First-principles data

Calculations on an unsupported 8-cation-layer (111) slab cleaved from ferroelectric o-Hf0.5Zr0.5O2 (Pca21) (polar axis c, Hf and Zr in alternate planes, with 1 × (OH⁻ added on the positive face and H⁺ added on the negative face) per 45 Å² cell) with one-shot HSE06 on r2SCAN+rVV10 orbitals and geometries (remark: not checked against measurements; sensitive to the arrangement of H; the k-mesh can miss a band edge) yield an electron affinity (from the bulk band edge, polarization's positive face) of 2.06 eV and an electron affinity (from the bulk band edge, polarization's negative face) of 1.27 eV.
Calculations on an isolated slab with 8 metal-atom layers built from bulk P21/c ZrO2 in the (110) orientation (with 5 H2O taken up on each face per 39 Å² cell) with r2SCAN+rVV10 (remark: not checked against measurements; some molecules are loosely bound and turn easily; sensitive to the arrangement of H; the k-mesh can miss a band edge) yield an electron affinity (from the bulk band edge, mean of both faces) of 2.62 eV.
Calculations on a free-standing (100) slab of antipolar orthorhombic (Pbca) HfO2 with 6 cation layers (indexed on a 10.0 × 5.2 × 5.0 Å cell, in-plane lattice relaxed, with areas as cut, bare) with HSE06 on r2SCAN+rVV10 geometries (remark: not checked against measurements; the k-mesh can miss a band edge) yield an electron affinity (from the bulk band edge, mean of both faces) of 2.74 eV.
Calculations on an unsupported (111) thin film of brookite-phase TiO2 with 3 cation layers (indexed on a 9.2 × 5.4 × 5.1 Å cell, bare) with one-shot HSE06 on r2SCAN+rVV10 orbitals and geometries (remark: not checked against measurements; one-shot gaps come out too wide in this compound; the k-mesh can miss a band edge) yield an electron affinity (from the bulk band edge, mean of both faces) of 3.92 eV.